Simulation summary

Sc5Si2Bi2 (Cmce)
functional: DFT (r2SCAN)
plasma energy: 1.75 eV
Fermi velocity v_F (rms): 2.19 ×10⁵ m/s
resistivity–mean free path product (ρλ): 38.0 ×10⁻¹⁶ Ω m²
lowest free-carrier plasma energy: 0.95 eV
largest principal plasma frequency: 2.09 eV
resistivity × MFP along the best axis: 28.8 ×10⁻¹⁶ Ω m²

VCr (Pm-3m)
functional: DFT (r2SCAN)
N(E_F): 0.96 per eV per atom

ScIrPdGa (F-43m)
functional: DFT (r2SCAN)
spectral position of the reflectivity minimum: 470 nm
reflectance at the dip minimum: 37 %

Pb2TbUS6 (R3)
functional: r2SCAN+rVV10 shifted to the HSE06 gap
refractive index extrapolated to infinite wavelength: 2.69
ε_∞: 7.24
index of refraction at 589 nm: 2.97
Δn (long-wavelength limit): 0.095
double refraction for 589 nm light: 0.136
direct absorption onset at α = 1 μm⁻¹: 2.47 eV

NaPaOSe2 (Cmcm)
functional: DFT (r2SCAN)
zz component of the Na electric-field-gradient tensor in its principal axis system: 1.82 ×10²¹ V/m²
quadrupole asymmetry parameter for sodium: 0.28
absolute value of eQV_zz/h at the sodium nucleus: 4.58 MHz
highest pure quadrupole resonance frequency of sodium: 2.32 MHz
zz component of the Pa electric-field-gradient tensor in its principal axis system: -63.1 ×10²¹ V/m²
quadrupole asymmetry parameter for protactinium: 0.13

SrI2 (Pbca)
functional: r2SCAN+rVV10
electron effective mass: 1.40 m0

Tl2BeSnS4 (I-4)
functional: r2SCAN+rVV10 shifted to the HSE06 gap
computed excess of the optical onset over the energy gap: 0.59 eV
direct absorption onset at α = 10 μm⁻¹: 3.17 eV
direct absorption coefficient at 589 nm: 0.00 per μm
theoretical maximum power conversion efficiency of a 0.5 μm thick solar cell from direct absorption: 3.1 %

Ca2NiIr3Si4 (P-4m2)
functional: DFT (r2SCAN)
ratio of absorption cross-section to particle volume for a small sphere suspended in water at wavelengths of 400 to 700 nm: 23 μm²/μm³
ratio of absorption cross-section to particle volume for a small sphere suspended in water at wavelengths of 700 to 1350 nm: 4.3 μm²/μm³

YPd2Pt3 (P6/mmm)
functional: DFT (r2SCAN)
absorptive part of the interband relative permittivity at 0.5 eV: 75
absorptive part of the interband relative permittivity at 0.75 eV: 40
absorptive part of the interband relative permittivity at 1 eV: 42
absorptive part of the interband relative permittivity at 1.25 eV: 37
absorptive part of the interband relative permittivity at 1.5 eV: 33
absorptive part of the interband relative permittivity at 2 eV: 20

La3Ru (Cmcm)
functional: DFT (r2SCAN)
nearest-neighbour bond length d(La–Ru): 2.73 angstrom

CaV4O4(PO4)4 (P-1)
functional: r2SCAN+U
zz component of the Ca electric-field-gradient tensor in its principal axis system: -4.89 ×10²¹ V/m²
quadrupole asymmetry parameter for calcium: 0.72
absolute value of eQV_zz/h at the calcium nucleus: 4.82 MHz
highest pure quadrupole resonance frequency of calcium: 0.976 MHz

HfTiMn2 (P4/mmm)
functional: DFT (r2SCAN)
Fermi-level density of states g(E_F) in the presence of SOC: 1.28 per eV per atom
cohesive energy with SOC: 4.32 eV atom⁻¹

CaBi2NbO8 (Cmmm)
functional: DFT (r2SCAN)
Ca-3d N(E_F) per eV per Ca atom: 0.019
Bi-6s N(E_F) per eV per Bi atom: 0.24
Bi-6p N(E_F) per eV per Bi atom: 0.009
Nb-4d N(E_F) per eV per Nb atom: 0.11
O-2p N(E_F) per eV per O atom: 0.13

BaAgAuZn (R3m)
functional: DFT (r2SCAN)
average Bader volume of Ba: 29.4 Å^3
average Bader volume of Ag: 25.7 Å^3
average Bader volume of Au: 29.3 Å^3
average Bader volume of Zn: 18.9 Å^3

LaCuAuGa2 (Imm2)
functional: DFT (r2SCAN)
L*: 80
color coordinate a*: -2
b*: 7
chroma (C*_ab): 7

Mn5SnO12 (C2/m)
functional: r2SCAN+U+rVV10
C46: -6.0 GPa